Relaxed structures from a DFT study of these cases:
- a Si vacancy with added H near the interface of amorphous SiO2 on amorphous InGaZnO4
- a Si vacancy near the interface of amorphous SiO2 on amorphous InGaZnO4

They can include metastable forms and reference structures, such as a clean host or a free molecule. Learned potentials proposed many of the starting structures, and made any amorphous part.

A periodic cell (Ga20In20O150Si34Zn20, charge -4), relaxed in r2SCAN:
244
Lattice="11 0 0 0 11 0 0 0 26.3236" pbc="T T T"
O 7.005 4.598 0.033
O 4.441 7.34 0.002
Si 9.418 10.167 0.006
O 9.887 0.655 0.189
O 7.742 10.06 0.158
O 6.795 1.936 0.407
Zn 0.586 5.817 0.408
O 1.651 7.543 0.529
Zn 8.927 2.195 0.59
O 2.205 2.558 0.587
O 4.744 3.841 0.561
Ga 6.358 0.198 0.736
O 9.713 6.148 0.776
O 2.323 10.539 0.795
O 6.865 7.521 1.038
O 10.161 9.184 1.088
In 5.624 5.824 1.198
In 8.865 7.662 1.745
Zn 2.871 3.979 1.845
Ga 0.956 8.76 1.937
O 8.954 3.425 2.037
In 1.894 1.105 2.127
O 0.992 4.8 2.058
O 6.046 10.716 2.463
O 4.003 5.43 2.621
Zn 4.553 9.418 2.744
Ga 10.607 3.7 2.77
O 2.698 8.543 2.87
O 0.226 2 3.006
O 0.745 10.347 3.033
O 5.822 2.775 3.11
O 10.894 7.557 3.079
O 6.608 5.537 3.155
O 2.903 2.646 3.317
O 3.534 0.007 3.403
Zn 7.758 2.835 3.415
O 8.164 8.615 3.415
Ga 5.228 4.405 3.699
Zn 7.602 10.389 3.736
Zn 0.724 5.922 3.832
Zn 3.528 6.999 3.759
O 8.466 1.076 4.004
In 5.17 1.089 4.1
Zn 6.757 7.271 4.052
Ga 2.189 10.004 4.167
O 5.075 8.192 4.256
O 10.373 4.584 4.388
In 10.522 0.71 4.502
In 9.758 8.12 4.82
O 2.273 6.19 4.973
Ga 2.519 2.257 5.077
O 1.593 0.66 5.296
O 6.423 10.819 5.288
O 7.194 3.22 5.408
O 4.754 4.748 5.445
O 8.124 6.905 5.375
O 1.867 9.054 5.629
O 9.781 10.027 5.553
O 4.247 2.036 5.716
In 7.954 5.02 5.966
Zn 5.447 9.139 6.048
O 9.967 1.931 6.191
O 1.776 3.576 6.18
Zn 10.764 3.764 6.16
O 10.968 7.069 6.173
In 7.857 1.262 6.287
Ga 3.078 5.002 6.32
Ga 1.727 7.502 6.526
Ga 5.382 3.402 6.708
O 4.075 10.18 6.869
In 1.967 10.486 7.223
O 9.536 4.9 7.273
O 2.908 6.448 7.44
O 6.274 7.995 7.415
O 6.075 1.825 7.459
Zn 9.825 9.956 7.498
Ga 4.631 0.695 7.707
O 6.584 4.74 7.695
Ga 10.101 6.623 7.749
O 3.853 3.909 7.794
O 7.921 10.644 7.932
O 2.86 1.194 8.055
O 9.225 8.18 8.142
Zn 10.334 1.705 8.206
O 0.206 -0.001 8.271
O 1.524 8.619 8.261
O 8.452 2.164 8.431
Ga 2.318 2.924 8.355
Ga 7.514 8.861 8.441
O 0.465 3.235 8.636
Zn 5.713 6.553 8.61
Ga 7.649 3.773 8.945
O 0.379 6.095 8.935
O 5.406 0.199 9.353
Ga 7.186 0.921 9.353
In 2.316 6.947 9.465
O 4.352 7.623 9.649
Ga 10.668 4.557 9.708
O 8.82 4.803 9.913
Zn 0.628 9.4 9.879
O 2.793 2.858 10.129
O 6.494 2.858 10.072
O 7.06 8.836 10.205
Zn 4.703 3.693 10.257
In 5.048 9.455 10.435
O 3.39 5.378 10.515
O 6.22 5.858 10.48
O 10.316 10.285 10.867
O 7.852 0.445 10.983
O 1.37 7.983 11.103
O 3.177 10.18 11.121
Ga 4.675 6.498 11.339
In 3.006 1.174 11.375
O 0.391 4.875 11.368
Ga 7.886 5.753 11.373
O 9.05 7.143 11.402
O 9.615 2.492 11.491
Zn 2.216 4.142 11.524
In 8.576 9.288 11.75
Ga 10.461 0.88 11.838
In 7.567 2.301 12.031
O 4.427 2.75 11.964
O 1.149 1.61 12.158
O 4.724 8.207 12.198
In 10.984 6.868 12.396
O 7.497 4.37 12.561
Zn 10.349 3.826 12.701
In 2.659 8.857 12.811
O 6.077 1.1 13.007
O 4.354 5.64 13.01
O 7.185 9.554 13.344
O 9.786 0.047 13.377
Si 4.822 2.04 13.393
O 2.03 6.856 13.425
O 10.132 8.519 13.353
O 2.214 4.18 13.483
O 3.488 1.113 13.611
O 10.147 5.465 13.749
O 6.795 6.848 13.835
Ga 5.844 8.376 13.754
O 1.281 10.038 13.772
Si 2.952 5.588 13.901
Si 10.705 9.852 14.042
In 6.08 4.861 14.105
Zn 7.458 0.226 14.167
In 1.769 2.175 14.223
O 10.754 2.667 14.214
O 8.167 2.014 14.317
O 5.121 3.096 14.525
O 4.255 9.048 14.616
Si 9.443 2.534 15.157
Si 9.949 5.429 15.382
O 3.387 5.685 15.425
O 10.357 9.96 15.647
O 9.137 4.023 15.714
Zn 7.327 6.75 15.888
O 0.453 5.33 16.02
O 5.803 5.481 16.033
O 9.16 6.634 16.008
Si 4.174 9.851 16.044
O 5.503 10.815 16.07
O 2.032 2.251 16.221
O 2.858 10.768 16.218
O 9.87 1.511 16.349
O 7.972 10.805 16.482
Si 9.593 10.949 16.648
Si 4.212 5.313 16.824
O 6.52 8.198 16.772
Si 2.567 1.082 17.146
Si 6.578 0.251 17.199
O 4.555 3.778 17.243
O 6.45 1.854 17.374
O 4.177 8.939 17.375
Si 1.029 5.407 17.523
O 2.576 5.127 17.652
Si 5.358 7.874 17.801
O 4.645 6.449 17.946
O 3.931 1.394 17.997
Si 5.096 2.529 17.994
O 0.712 6.913 18.158
O 10.042 10.667 18.176
O 1.465 0.719 18.287
O 0.03 4.435 18.441
O 6.438 10.676 18.704
Si 0.053 0.613 19.024
O 10.291 2.02 19.255
O 5.897 8.209 19.342
O 5.49 2.939 19.532
O 2.679 8.132 19.537
Si 1.264 7.34 19.587
Si 10.586 3.54 19.684
Si 5.935 9.721 19.897
O 0.253 8.336 20.4
O 4.408 10.004 20.391
O 3.232 3.965 20.465
O 9.277 4.082 20.542
O 1.473 6.03 20.515
O 0.315 10.969 20.48
Si 4.804 3.79 20.694
O 0.784 3.5 20.772
Si 3.41 8.81 20.805
O 5.388 5.298 20.851
Si 1.899 4.599 21.083
O 6.829 9.952 21.221
Si 0.687 9.632 21.28
O 4.116 7.619 21.668
O 2.25 9.513 21.689
Si 5.117 6.403 21.995
O 5.013 3.003 22.098
Si 8.92 3.977 22.115
O 6.569 7.015 22.293
O 7.613 3.069 22.396
O 2.056 4.84 22.676
O 8.964 8.057 22.747
O 10.944 9.715 22.698
O 8.632 5.436 22.816
Si 6.886 10.424 22.776
O 10.204 3.413 22.911
O 6.212 0.879 22.99
Si 6.228 2.483 23.014
Si 7.932 6.881 23.102
O 8.48 10.646 23.051
O 4.52 5.618 23.315
Si 9.522 9.457 23.355
O 6.262 9.355 23.792
Si 3.076 5.104 23.884
O 5.965 3.004 24.521
Si 10.655 3.454 24.467
O 0.852 2.381 24.653
O 3.121 3.691 24.691
O 7.651 6.881 24.703
O 2.547 6.339 24.815
O 9.732 9.375 24.944
O 3.085 0.94 25.01
O 0.011 4.951 25.016
O 2.968 9.094 25.082
Si 2.342 2.388 25.309
O 9.246 3.189 25.265
In 8.774 5.264 25.556
In 6.287 8.458 25.607
Si 2.911 7.605 25.785
Si 3.299 10.526 25.837
Si 6.05 3.293 26.116
O 4.912 10.371 26.227

A periodic cell (Ga20In20O150Si34Zn20, charge -2), relaxed in r2SCAN:
244
Lattice="11 0 0 0 11 0 0 0 26.3236" pbc="T T T"
Si 9.303 10.051 0.071
O 7.613 9.956 0.156
O 9.753 0.538 0.316
O 6.746 1.89 0.417
O 1.557 7.508 0.513
Zn 8.873 2.134 0.641
O 4.648 3.736 0.556
Zn 0.468 5.798 0.571
Ga 6.291 0.155 0.735
O 2.182 2.544 0.714
O 2.176 10.489 0.817
In 5.407 5.779 0.916
O 9.566 6.052 0.962
O 6.687 7.42 1.097
O 9.994 9.044 1.16
In 8.651 7.554 1.941
Ga 0.924 8.712 1.948
Zn 2.989 3.917 2.017
O 9.03 3.306 2.137
In 1.949 1.04 2.207
O 1.072 4.774 2.172
O 6.066 10.777 2.49
O 4.317 5.429 2.669
Ga 10.683 3.662 2.834
O 2.719 8.48 2.842
Zn 4.647 9.393 2.789
O 5.98 2.887 3.133
O 10.919 7.502 3.095
O 0.739 10.249 3.149
O 0.394 2.018 3.195
O 3.121 2.524 3.411
O 3.551 10.946 3.374
Zn 7.857 2.608 3.49
O 8.138 8.567 3.66
Ga 5.583 4.554 3.807
Zn 3.679 7.017 3.783
Zn 7.483 10.345 3.844
O 7.037 5.687 3.906
Zn 0.789 5.949 3.947
In 5.089 1.237 4.048
O 8.56 0.923 4.16
Ga 2.259 9.879 4.176
O 5.14 8.243 4.318
O 10.339 4.596 4.441
In 10.636 0.678 4.619
In 9.934 8.26 4.809
O 2.422 6.16 4.91
Zn 6.852 7.443 4.952
Ga 2.577 2.207 5.175
O 6.276 10.924 5.288
O 1.714 0.567 5.381
In 8.4 4.975 5.429
O 7.329 3.191 5.496
O 4.793 4.64 5.455
O 2.575 9.044 5.73
O 10.114 10.022 5.774
O 4.259 1.876 5.897
O 8.618 6.978 5.855
Zn 5.137 9.368 6.027
O 1.821 3.616 6.059
O 0.184 7.136 6.092
O 10.141 1.948 6.237
In 7.967 1.285 6.346
Zn 10.903 3.743 6.275
Ga 3.121 4.977 6.269
Ga 1.871 7.593 6.602
Ga 5.62 3.582 6.797
O 6.314 8.025 6.965
O 9.545 4.832 7.282
In 2.092 10.571 7.299
O 2.849 6.333 7.46
Ga 9.996 6.721 7.504
O 4.26 10.222 7.514
O 6.194 1.934 7.563
O 6.685 4.935 7.648
Zn 9.944 10.011 7.729
Ga 4.607 1.014 7.755
O 3.964 3.971 7.793
O 7.945 10.736 7.878
Ga 7.479 8.906 8.078
O 2.833 1.357 8.249
O 9.22 8.26 8.228
O 1.622 8.714 8.229
Zn 10.529 1.813 8.28
O 0.353 0.092 8.405
O 8.644 2.246 8.37
Zn 5.669 6.501 8.426
Ga 2.552 3.117 8.629
Ga 8.007 4.003 8.653
O 0.701 3.38 8.759
O 0.337 6.331 8.796
O 4.384 7.681 9.186
Ga 7.113 1.246 9.32
In 2.371 7.028 9.448
O 5.224 0.638 9.622
Ga 10.787 4.803 9.601
O 6.878 8.935 9.828
In 4.781 9.567 9.794
O 6.867 3.111 9.896
O 8.945 5.023 9.894
Zn 0.95 9.704 9.967
O 3.305 3.121 10.373
Zn 5.194 3.894 10.511
O 6.146 5.796 10.487
O 3.414 5.785 10.795
O 2.888 10.244 10.761
O 10.321 10.318 10.81
O 7.753 0.584 10.946
O 1.361 8.068 11.091
In 3.289 1.205 11.192
In 8.399 9.549 11.157
O 0.517 5.007 11.28
Ga 7.876 5.874 11.276
O 9.765 2.486 11.396
Zn 2.364 4.378 11.563
O 8.966 7.358 11.614
Ga 4.886 6.575 11.683
Ga 10.573 0.873 11.814
In 7.72 2.564 11.905
O 4.588 8.479 11.876
O 1.298 1.533 11.993
O 5.587 2.658 12.034
In 0.115 6.912 12.335
Zn 10.512 3.841 12.543
O 7.754 4.593 12.599
In 2.626 8.9 12.666
O 6.463 7.019 12.977
O 7.459 9.422 13.207
O 3.648 1.628 13.253
O 4.399 5.668 13.313
Ga 5.743 8.716 13.354
O 9.881 10.985 13.358
Si 5.222 2.087 13.539
O 2.208 4.227 13.488
O 2.074 6.914 13.463
O 10.346 5.439 13.645
Zn 8.431 7.695 13.619
O 5.909 0.649 13.721
O 10.338 8.358 13.693
O 1.356 10.1 13.766
Zn 7.717 0.192 13.974
O 8.278 2.03 14.002
In 1.815 2.137 14.027
Si 2.919 5.617 14
O 10.827 2.698 14.126
Si 10.801 9.849 14.106
In 6.429 5.16 14.272
O 4.245 9.099 14.422
O 5.535 3.269 14.576
Si 9.464 2.525 14.97
O 8.31 6.376 14.993
Si 9.61 5.439 15.092
O 9.027 3.98 15.527
O 3.041 5.602 15.608
O 10.384 10.019 15.692
O 5.603 6.222 15.9
O 2.053 1.944 16.014
Si 4.152 9.602 15.984
O 9.773 1.55 16.233
O 10.758 5.787 16.187
O 5.442 10.526 16.23
O 2.827 10.436 16.371
O 7.912 10.814 16.409
Si 9.527 0.005 16.623
O 6.464 6.727 17.012
O 4.269 8.381 17.012
Si 2.475 0.866 17.088
O 4.252 3.72 17.112
Si 3.345 5.056 17.089
Si 6.518 0.184 17.196
O 6.247 1.78 17.331
Si 0.373 5.496 17.629
O 1.832 4.785 17.678
Si 5.137 7.276 17.8
Si 4.889 2.487 17.916
O 3.776 1.317 17.977
O 4.064 6.096 18.125
O 1.307 0.669 18.202
O 9.88 10.721 18.172
O 0.495 6.977 18.294
O 10.365 4.588 18.528
O 6.511 10.515 18.676
Si 10.934 0.62 19.019
O 10.172 2.032 19.22
O 5.77 7.999 19.156
O 5.308 3.008 19.404
O 2.553 8.161 19.521
Si 10.277 3.542 19.744
Si 1.151 7.369 19.69
Si 5.887 9.508 19.775
O 4.369 9.911 20.211
O 3.085 3.897 20.469
O 1.448 6.043 20.549
O 0.168 8.35 20.525
O 0.225 10.987 20.474
O 0.588 3.579 20.676
Si 4.676 3.774 20.66
O 9.018 3.939 20.706
O 5.227 5.293 20.825
Si 3.332 8.821 20.779
Si 1.764 4.568 21.082
O 6.712 9.655 21.164
Si 0.617 9.687 21.333
O 4.059 7.636 21.637
O 2.208 9.586 21.663
O 4.973 2.953 22.02
Si 5.003 6.374 22.006
Si 8.795 3.869 22.302
O 6.483 6.895 22.349
O 7.535 2.926 22.621
O 1.891 4.723 22.683
O 10.856 9.748 22.74
Si 6.752 10.264 22.687
O 6.057 0.729 22.794
O 8.913 7.959 22.798
Si 6.083 2.323 23.003
O 10.154 3.372 23.015
O 8.514 5.339 22.985
O 8.338 10.521 22.988
Si 7.842 6.819 23.181
O 4.35 5.572 23.282
Si 9.43 9.4 23.373
O 6.119 9.267 23.769
Si 2.903 5.086 23.876
O 5.717 2.742 24.527
Si 10.582 3.432 24.585
O 2.361 6.386 24.697
O 0.766 2.36 24.812
O 2.977 3.732 24.773
O 7.566 6.881 24.783
O 9.637 9.351 24.964
O 3.017 0.954 25.101
O 10.915 4.936 25.145
O 2.84 9.112 25.074
Si 2.272 2.397 25.43
O 9.162 3.163 25.356
In 8.703 5.253 25.642
In 6.202 8.439 25.621
Si 2.759 7.6 25.707
Si 3.189 10.508 25.882
Si 5.939 3.173 26.078
O 6.851 4.533 26.216
O 4.312 7.282 26.173
O 4.8 10.321 26.296

A periodic cell (Ga20In20O150Si34Zn20, charge -2), relaxed in r2SCAN:
244
Lattice="11 0 0 0 11 0 0 0 26.3236" pbc="T T T"
O 7.633 9.972 0.141
Si 9.324 10.061 0.069
O 9.768 0.553 0.295
O 6.735 1.903 0.398
O 1.56 7.514 0.503
Zn 8.874 2.142 0.626
O 4.638 3.772 0.573
Zn 0.473 5.806 0.571
Ga 6.3 0.165 0.722
O 2.184 2.55 0.709
O 2.181 10.496 0.811
In 5.41 5.81 0.946
O 9.572 6.073 0.956
O 6.689 7.452 1.118
O 10 9.069 1.182
In 8.663 7.569 1.948
Ga 0.925 8.721 1.946
Zn 2.991 3.927 2.011
O 9.031 3.304 2.129
In 1.948 1.048 2.201
O 1.07 4.78 2.173
O 6.072 10.788 2.477
O 4.31 5.444 2.683
Ga 10.681 3.666 2.832
O 2.716 8.49 2.835
Zn 4.65 9.403 2.777
O 5.98 2.898 3.124
O 10.915 7.512 3.095
O 0.741 10.261 3.145
O 0.398 2.026 3.198
O 3.124 2.53 3.405
O 3.554 10.953 3.367
Zn 7.857 2.613 3.484
O 8.134 8.575 3.667
Ga 5.578 4.559 3.809
Zn 3.671 7.031 3.786
Zn 7.479 10.354 3.839
O 7.03 5.694 3.907
Zn 0.778 5.955 3.945
In 5.088 1.248 4.039
O 8.559 0.928 4.158
Ga 2.261 9.89 4.169
O 5.136 8.255 4.309
O 10.327 4.601 4.436
In 10.634 0.685 4.618
In 9.928 8.27 4.811
O 2.411 6.177 4.909
Zn 6.844 7.449 4.951
Ga 2.576 2.216 5.169
O 6.27 10.933 5.282
O 1.716 0.576 5.375
In 8.388 4.976 5.431
O 7.317 3.192 5.49
O 4.782 4.65 5.453
O 2.571 9.052 5.723
O 10.123 10.029 5.779
O 4.262 1.893 5.891
O 8.612 6.98 5.856
O 1.81 3.625 6.042
Zn 5.129 9.376 6.018
O 0.173 7.137 6.084
O 10.133 1.953 6.237
In 7.958 1.291 6.346
Zn 10.893 3.748 6.268
Ga 3.108 4.984 6.264
Ga 1.862 7.597 6.582
Ga 5.599 3.576 6.789
O 6.3 8.028 6.955
O 9.535 4.833 7.281
In 2.078 10.577 7.292
O 2.833 6.339 7.452
Ga 9.977 6.728 7.492
O 4.249 10.224 7.508
O 6.185 1.937 7.567
O 6.668 4.929 7.642
Zn 9.933 10.018 7.735
Ga 4.6 1.014 7.756
O 3.947 3.979 7.786
O 7.931 10.74 7.878
Ga 7.462 8.907 8.072
O 2.824 1.362 8.23
O 9.205 8.267 8.222
O 1.603 8.721 8.216
Zn 10.52 1.823 8.279
O 0.344 0.1 8.405
O 8.633 2.249 8.372
Zn 5.64 6.487 8.415
Ga 2.546 3.118 8.627
Ga 7.981 4 8.654
O 0.696 3.386 8.761
O 0.31 6.337 8.787
O 4.365 7.67 9.182
Ga 7.104 1.238 9.325
In 2.334 7.036 9.431
O 5.214 0.631 9.618
Ga 10.755 4.808 9.585
O 6.857 8.935 9.819
In 4.758 9.562 9.775
O 6.856 3.101 9.905
O 8.914 5.027 9.892
Zn 0.936 9.715 9.962
O 3.31 3.104 10.37
Zn 5.193 3.859 10.549
O 6.108 5.775 10.481
O 3.357 5.784 10.762
O 2.869 10.247 10.751
O 10.298 10.313 10.798
O 7.741 0.585 10.954
O 1.328 8.07 11.086
In 3.281 1.199 11.214
In 8.376 9.549 11.152
O 0.483 5.014 11.262
Ga 7.84 5.871 11.279
O 9.763 2.49 11.393
Zn 2.324 4.361 11.513
Ga 4.833 6.571 11.636
O 8.927 7.36 11.614
Ga 10.546 0.864 11.807
O 4.555 8.467 11.843
In 7.722 2.58 11.909
O 1.278 1.516 11.995
O 5.593 2.584 12.056
In 0.074 6.91 12.325
Zn 10.544 3.825 12.547
O 7.694 4.604 12.604
In 2.594 8.883 12.655
O 6.424 7.021 12.971
O 7.408 9.437 13.185
O 3.629 1.647 13.266
O 4.343 5.654 13.258
Ga 5.703 8.71 13.327
O 2.146 4.19 13.429
O 9.852 10.979 13.352
O 2.028 6.89 13.466
Si 5.202 2.102 13.588
O 10.305 5.429 13.628
Zn 8.392 7.708 13.618
O 10.304 8.357 13.69
O 1.329 10.096 13.75
O 5.852 0.674 13.912
Zn 7.667 0.188 13.997
O 8.253 2.022 13.979
In 1.781 2.096 14.032
Si 2.867 5.57 13.95
O 10.802 2.688 14.145
Si 10.775 9.847 14.098
In 6.351 5.224 14.278
O 4.186 9.117 14.355
O 5.495 3.335 14.572
Si 9.423 2.52 14.964
O 8.288 6.391 14.995
Si 9.57 5.432 15.073
O 8.98 3.976 15.511
O 3.009 5.455 15.554
O 10.38 10.027 15.69
O 5.741 6.376 15.893
Si 4.056 9.51 15.949
O 2.009 1.895 16.023
O 9.702 1.544 16.232
O 10.722 5.764 16.171
O 5.406 10.295 16.319
O 2.77 10.391 16.341
O 7.875 10.761 16.338
Si 9.482 10.99 16.604
O 4.035 8.191 16.854
O 4.153 3.536 17.048
Si 3.246 4.866 17.03
Si 2.414 0.799 17.089
Si 6.492 0.069 17.171
Si 5.062 6.972 17.174
O 6.162 1.654 17.285
O 1.748 4.661 17.644
Si 0.326 5.452 17.611
Si 4.825 2.361 17.907
O 3.707 1.199 18.016
O 4.081 5.918 17.95
O 6.351 7.548 18.103
O 1.231 0.595 18.181
O 9.789 10.715 18.164
O 0.53 6.926 18.264
O 10.303 4.577 18.523
O 6.603 10.466 18.675
Si 10.868 0.583 19.015
O 10.149 2.016 19.229
O 5.272 2.949 19.363
O 6.025 7.927 19.484
O 2.596 8.136 19.461
Si 1.204 7.334 19.648
Si 10.251 3.531 19.743
Si 6.009 9.551 19.849
O 4.446 9.866 20.18
O 3.079 3.819 20.482
O 1.527 6.012 20.502
O 0.212 8.299 20.494
O 0.162 10.936 20.463
Si 4.677 3.724 20.637
O 0.572 3.585 20.657
O 9.003 3.934 20.712
Si 3.372 8.795 20.718
O 5.218 5.246 20.794
Si 1.773 4.54 21.072
O 6.778 9.822 21.237
Si 0.634 9.645 21.301
O 4.061 7.61 21.606
O 2.239 9.589 21.577
O 5.005 2.906 21.994
Si 5.007 6.346 21.963
Si 8.806 3.894 22.311
O 6.479 6.875 22.332
O 7.547 2.961 22.651
O 1.88 4.721 22.673
O 10.898 9.686 22.726
O 8.889 7.989 22.808
Si 6.814 10.328 22.786
O 6.098 0.768 22.972
Si 6.098 2.371 23.048
O 10.168 3.393 23.014
O 8.54 5.37 22.983
O 8.403 10.566 23.084
O 4.347 5.552 23.245
Si 7.83 6.834 23.179
Si 9.472 9.398 23.397
O 6.17 9.261 23.787
Si 2.904 5.087 23.859
O 5.707 2.868 24.538
Si 10.587 3.445 24.585
O 2.379 6.394 24.681
O 0.762 2.363 24.813
O 2.971 3.737 24.765
O 7.548 6.876 24.783
O 9.701 9.328 24.986
O 3.021 0.961 25.095
O 2.847 9.119 25.067
O 10.925 4.945 25.151
O 9.16 3.182 25.347
Si 2.272 2.402 25.424
In 8.703 5.267 25.643
In 6.206 8.443 25.637
Si 2.764 7.606 25.699
Si 3.194 10.515 25.876
Si 5.936 3.215 26.106
O 4.315 7.293 26.178
O 6.87 4.553 26.294
O 4.806 10.328 26.29

A periodic cell (Ga20In20O150Si34Zn20, charge +4), relaxed in r2SCAN:
244
Lattice="11 0 0 0 11 0 0 0 26.3236" pbc="T T T"
Si 9.288 10.106 0.085
O 4.718 10.29 0.121
O 7.602 9.993 0.159
O 6.727 1.917 0.444
O 9.728 0.571 0.508
Zn 0.449 5.817 0.536
O 1.541 7.5 0.515
Zn 8.822 2.181 0.625
O 4.645 3.773 0.592
Ga 6.265 0.178 0.724
O 2.166 2.537 0.732
O 2.055 10.422 0.836
In 5.393 5.825 0.881
O 9.532 6.038 0.962
O 6.604 7.514 1.143
O 9.982 9.066 1.157
In 8.592 7.588 1.855
Ga 0.926 8.778 1.853
Zn 3.027 3.903 1.958
In 1.911 1.042 2.186
O 9.056 3.278 2.189
O 1.083 4.78 2.167
O 6.061 10.831 2.507
Zn 4.631 9.415 2.644
O 4.314 5.46 2.673
Ga 10.718 3.671 2.841
O 2.747 8.491 2.824
O 10.985 7.542 3.074
O 5.997 2.907 3.173
O 0.722 10.256 3.193
O 0.453 2.058 3.304
O 3.521 10.966 3.34
O 3.146 2.556 3.445
Zn 7.849 2.596 3.49
O 8.153 8.586 3.638
Zn 3.698 7.03 3.727
Ga 5.572 4.587 3.773
Zn 0.852 5.974 3.817
Zn 7.467 10.352 3.802
O 7.035 5.705 3.916
In 5.045 1.255 4.007
Ga 2.278 9.851 4.131
O 8.55 0.929 4.19
O 5.154 8.285 4.276
O 10.379 4.618 4.46
In 10.646 0.645 4.616
In 9.975 8.267 4.746
Zn 6.871 7.482 4.859
O 2.418 6.21 4.952
Ga 2.547 2.219 5.169
O 6.273 10.948 5.278
O 1.697 0.584 5.446
O 4.804 4.626 5.444
In 8.425 4.999 5.367
O 7.346 3.203 5.55
O 2.643 9.084 5.726
O 8.631 7.011 5.846
O 10.028 10.023 5.767
O 4.227 1.842 5.937
Zn 5.098 9.397 5.944
O 0.21 7.221 6.139
O 1.846 3.609 6.188
Zn 10.893 3.749 6.226
In 7.94 1.244 6.311
O 10.14 1.931 6.272
Ga 3.165 4.976 6.26
Ga 1.972 7.542 6.454
Ga 5.669 3.561 6.747
O 6.248 8.018 6.935
O 9.512 4.835 7.282
In 2.1 10.554 7.287
O 3.162 6.467 7.407
Ga 9.995 6.726 7.473
O 4.301 10.19 7.549
O 6.202 1.91 7.572
Ga 4.598 1.015 7.72
O 6.615 4.933 7.691
Zn 9.911 9.975 7.687
O 3.988 3.981 7.804
O 7.905 10.715 7.891
Zn 5.38 6.53 8.023
Ga 7.461 8.85 8.051
Zn 10.528 1.777 8.249
O 1.67 8.7 8.246
O 9.208 8.231 8.281
O 0.336 0.036 8.417
O 2.836 1.309 8.393
O 8.658 2.244 8.371
Ga 2.537 3.131 8.543
Ga 8.011 4.015 8.587
O 0.384 6.244 8.739
O 0.697 3.308 8.821
Ga 7.124 1.173 9.241
In 2.298 7.008 9.381
O 4.464 7.551 9.458
O 5.212 0.649 9.646
Ga 10.801 4.755 9.599
In 4.787 9.578 9.722
O 6.843 8.904 9.794
O 6.907 3.056 9.909
O 8.959 4.973 9.895
Zn 0.881 9.61 9.899
O 3.341 3.148 10.338
Zn 5.207 3.817 10.39
O 6.123 5.655 10.743
O 2.866 10.123 10.701
O 3.204 5.827 10.833
O 10.297 10.249 10.789
O 7.75 0.498 10.898
In 3.114 1.141 10.864
O 1.322 8.063 11.106
In 8.373 9.442 11.102
Ga 7.913 5.763 11.234
O 0.485 4.961 11.319
Ga 4.741 6.751 11.26
O 9.779 2.432 11.362
Zn 2.334 4.292 11.558
O 8.793 7.319 11.718
Ga 10.566 0.81 11.772
In 7.775 2.447 11.823
O 1.262 1.547 11.901
O 4.737 8.551 11.964
O 5.669 2.734 12.197
In 0.274 6.844 12.419
Zn 10.47 3.809 12.529
O 7.826 4.534 12.644
In 2.64 8.951 12.656
O 3.62 1.278 12.983
O 4.649 5.814 13.218
O 7.418 9.252 13.276
Ga 5.587 9.515 13.326
O 9.842 10.931 13.326
O 5.973 0.346 13.394
Si 5.109 1.738 13.41
O 2.492 4.195 13.487
O 2.226 6.901 13.46
O 10.277 5.466 13.637
In 6.076 4.367 13.744
Zn 8.576 7.764 13.659
O 10.44 8.336 13.696
O 1.351 10.187 13.73
In 1.849 2.016 13.933
O 8.213 1.994 13.987
Si 3.147 5.638 13.954
Zn 7.888 0.079 14.077
O 10.822 2.706 14.094
Si 10.825 9.86 14.12
O 4.114 9.274 14.428
O 5.285 2.721 14.674
Si 9.44 2.516 14.932
Si 9.681 5.387 15.131
O 8.459 6.566 15.152
O 6.83 6.044 15.418
O 8.956 3.99 15.456
O 3.455 5.637 15.542
O 10.354 10.026 15.674
O 2.235 1.81 15.863
Si 4.165 9.647 16.038
O 5.421 10.664 16.131
O 9.766 1.56 16.181
O 10.818 5.749 16.178
O 7.902 10.834 16.336
Si 9.525 0.025 16.635
O 6.699 5.618 16.631
O 2.842 10.333 16.623
O 4.596 8.318 16.842
Si 2.501 0.875 17.123
O 4.379 3.752 17.093
Si 3.431 5.045 17.056
Si 6.512 0.224 17.18
O 6.292 1.812 17.368
O 1.902 4.787 17.509
O 6.698 6.712 17.526
Si 0.453 5.513 17.647
O 3.785 1.378 17.998
Si 4.934 2.513 17.971
Si 5.161 7.339 17.979
O 1.232 0.855 18.117
O 4.14 6.114 18.068
O 0.635 7 18.244
O 9.865 10.777 18.171
O 10.444 4.614 18.526
O 6.476 10.486 18.612
Si 10.91 0.713 19.021
O 10.096 2.093 19.233
O 5.725 8.08 19.286
O 5.343 3.071 19.434
O 2.643 8.162 19.553
Si 1.211 7.403 19.691
Si 10.275 3.594 19.777
Si 5.875 9.627 19.85
O 4.357 10.004 20.264
O 0.274 0.045 20.428
O 3.082 3.934 20.397
O 1.436 6.049 20.527
O 0.205 8.405 20.462
O 0.595 3.577 20.687
Si 4.663 3.839 20.676
O 9.035 4.074 20.722
O 5.177 5.375 20.835
Si 3.347 8.879 20.841
Si 1.773 4.577 21.074
O 6.74 9.789 21.19
Si 0.617 9.739 21.303
O 4.078 7.716 21.718
O 2.193 9.628 21.68
O 4.928 3.039 22.05
Si 5 6.429 22.053
Si 8.786 3.952 22.314
O 6.494 6.934 22.371
O 7.501 3.041 22.609
O 1.935 4.712 22.671
O 10.822 9.822 22.685
Si 6.739 10.371 22.732
O 6.037 0.825 22.82
O 8.898 8.043 22.857
Si 6.063 2.417 23.01
O 10.13 3.394 23.02
O 8.54 5.404 23.082
O 8.316 10.615 23.063
Si 7.841 6.892 23.217
O 4.366 5.612 23.333
Si 9.429 9.496 23.382
O 6.07 9.364 23.788
Si 2.922 5.072 23.881
O 5.718 2.821 24.549
Si 10.578 3.419 24.573
O 2.327 6.341 24.723
O 0.752 2.349 24.829
O 2.977 3.715 24.791
O 7.54 6.949 24.827
O 9.699 9.498 24.975
O 2.809 9.099 25.08
O 2.992 0.925 25.168
O 10.888 4.93 25.152
Si 2.262 2.385 25.432
O 9.163 3.166 25.374
In 8.687 5.282 25.574
In 6.15 8.474 25.598
Si 2.733 7.579 25.687
Si 3.124 10.472 25.915
Si 5.936 3.213 26.095
O 4.291 7.291 26.157
O 6.87 4.556 26.286
